We ran r²SCAN+D3(BJ) on a 2D sheet of TaSn3S6Se2 (No. 6) (number of layers: 1) and found that its mean nearest-neighbor separation is 2.539 angstrom, its z_max − z_min of the atomic positions is 3.175 angstrom, its unit-cell edge length a is 3.620 angstrom and its b is 12.98 angstrom. When a (001) film of Sc5Si2Te2 (about 11 Å thick (on the ordered crystal's own axes), with La for the outermost Sc) is calculated with DFT (PBEsol), the mean nearest-neighbor separation is 2.737 angstrom, the z_max − z_min of the atomic positions is 10.38 angstrom and the minimum distance d_min from a substitution site to any atom in the rest of the slab is 2.841 angstrom. When a (110)-oriented surface of NbRu2Fe (No. 123) (slab thickness = 6.6 Å) is calculated with DFT (PBEsol), the mean nearest-neighbor separation is 2.558 angstrom, the z_max − z_min of the slab's atomic positions is 4.453 angstrom and the shortest interatomic contact is 2.464 angstrom. When a 2D sheet of ZrPtSSe3 (No. 8) (2-layer) is calculated with HSE06+D3, the mean nearest-neighbor separation is 2.487 angstrom, the z_max − z_min of the atomic positions is 9.519 angstrom and the mean layer spacing is 6.280 angstrom. When a (100)-oriented surface of CaPdCuGa2 (No. 119) (slab thickness = 6.4 Å) is calculated with r2SCAN meta-GGA, the mean nearest-neighbor separation is 2.549 angstrom, the z_max − z_min of the slab's atomic positions is 4.585 angstrom and the shortest interatomic contact is 2.343 angstrom. When a (10-10)-oriented surface of SrZnO2 (No. 152) (slab thickness = 11.4 Å) is calculated with HSE06 hybrid DFT, the mean nearest-neighbor separation is 2.026 angstrom, the z_max − z_min of the slab's atomic positions is 10.42 angstrom and the shortest interatomic contact is 1.831 angstrom. When the (11-20) surface of MgV4GaC2 (P-6m2) (7.3 Å film) is calculated with r2SCAN meta-GGA, the mean nearest-neighbor separation is 2.163 angstrom, the z_max − z_min of the slab's atomic positions is 6.158 angstrom and the shortest interatomic contact is 1.893 angstrom. When the (100) surface of FePtCu (Imm2) (4.0 Å film) is calculated with DFT (PBEsol), the mean nearest-neighbor separation is 2.491 angstrom, the z_max − z_min of the slab's atomic positions is 2.637 angstrom and the shortest interatomic contact is 2.326 angstrom. When a (11-20)-oriented surface of ordered In0.5Ga0.5F3 (No. 148) (slab thickness = 10.3 Å) is calculated with r2SCAN meta-GGA, the mean nearest-neighbor separation is 1.883 angstrom, the z_max − z_min of the slab's atomic positions is 10.35 angstrom and the shortest interatomic contact is 1.734 angstrom. When a (100)-oriented surface of WRuNi2 (No. 139) (slab thickness = 5.4 Å) is calculated with r2SCAN meta-GGA, the mean nearest-neighbor separation is 2.516 angstrom, the z_max − z_min of the slab's atomic positions is 3.599 angstrom and the shortest interatomic contact is 2.489 angstrom. We ran DFT (PBEsol) on a slab model of the (110) surface of Sc2NiAl (thickness ≈ 9 Å, In substituted for the outermost Al) and found that its mean nearest-neighbor separation is 2.643 angstrom, its z_max − z_min of the atomic positions is 7.096 angstrom and its minimum distance d_min from a substitution site to any atom in the rest of the slab is 2.923 angstrom. When a slab model of the (100) surface of YbCu2Si2 (thickness ≈ 8 Å, Au substituted for the outermost Cu) is calculated with DFT (PBEsol), the mean nearest-neighbor separation is 2.459 angstrom, the z_max − z_min of the atomic positions is 6.495 angstrom and the minimum distance d_min from a substitution site to any atom in the rest of the slab is 2.376 angstrom.